Calculations on ZnCuHfMg [F4̄3m] with r²SCAN yield a volume of 16.3 Å³/atom.